Simulation summary

PBEsol on HSE06 geometries gives La on Al's site next to La on Al's site in alpha-Al2O3 in R-3c (charge +1, spin 1/2, about C1 symmetry, nucleus: Al with 6 O at 1.81 to 1.97 Å, 1.97 Å from the atom with the most spin) (remark: the isotropic part lacks core polarization) a ²⁷Al isotropic hyperfine coupling constant of -5.82 MHz and a ²⁷Al anisotropic hyperfine constant b (A∥ = a + 2b) of 1.67 MHz.

PBEsol on HSE06 geometries predicts that B on Al's site next to Mg on Al's site in wurtzite AlN in P63mc (charge 0, spin 1/2, about Cs symmetry, nucleus: Al with 4 N at 1.84 to 1.89 Å, 1.89 Å from the atom with the most spin, mean of 2 alike) (remark: the isotropic part lacks core polarization) has a ²⁷Al isotropic hyperfine coupling constant of -23.2 MHz and a ²⁷Al anisotropic hyperfine constant b (A∥ = a + 2b) of 0.89 MHz.